- reaction MoCp(CO)2(NO)* + O* → MoCp(CO)(NO)* + CO2* on Mo(111): optB88-vdW//rev-vdW-DF2 (remark: this method puts whole depositions too far uphill) reaction energy with each species adsorbed separately 0.26 eV
- surface reaction cyclo[C(CHC)CCHCHCCH(O)](a) → CCHCHCC(CHC)CHO(a) on the Ru(10-15) facet: RPBE//rev-vdW-DF2 (remark: not checked against measurements) reaction energy with each species adsorbed separately -0.78 eV